According to DFT-HSE06, a (100)-oriented surface of ordered Ta0.5Nb1.5C [No. 31] (6.1-Å-thick slab) has a computed bandgap of 0.00 eV.